compound	space group	case	method	remark	result	experimental value
La1 Na1 O6 Pb2	I4̄2m	-	PBE	-	volume 15 Å³/atom	-
Bi1 S6 Sb3	-	2D sheet	PBE0@PBE	-	calculated band gap 2.1 eV	-
rhombohedral Sb	R-3m	+1% biaxial strain in the (0001) plane	PBE+SOC	doubtful	density of states within about 0.2 eV of the Fermi level 0.084 states/eV per atom	-
palladium ditelluride	P3̄m1	-	revPBE	-	calculated band gap 0.0 eV	band gap = 0 eV (C6, a metal, no gap)
Ga1 Se1 Te1 Tl1	C2	+2.25% [100]/[010] shear strain	PBE	doubtful: the k-points may have missed a band edge, or a crossing of bands	calculated band gap 0.2 eV	-
B2 AgMg	-	-	r2SCAN	without LO-TO splitting	highest zone-center phonon 206 cm-1	-
N3 Nb1 Zr2	P3̄m1	(112̄0) in-plane biaxial strain of +3.6%	PBE	-	strain normal to the (11-20) plane -2.457 %	-
Co2 Fe2 Hf1 Y1	Imm2	-	PBE	-	lattice constant a 4.915 Å; lattice constant b 5.155 Å; lattice constant c 6.999 Å; density 9.308 g/cm³; mean distance to the nearest neighbour 2.602 Å	-
Al2 Ga1 In1 O6	R3	(101̄0) in-plane biaxial strain of -3.6%	PBEsol	-	volume 9 Å³/atom	-
Mn6 O1	P3̄1m	-	CHGNet 0.3.0 (machine-learned potential)	doubtful: it relaxed to a cell whose proportions differ from the given one's by over 8%	volume 10 Å³/atom	-
Cd2 P1 Sb1 Sr1	P3m1	-	PBEsol	-	density of states within about 0.2 eV of the Fermi level 0.034 states/eV per atom	-
Pb3CoNb2O9	Cm	-	PBE+U	-	magnetic moment 0.2 μB/atom	-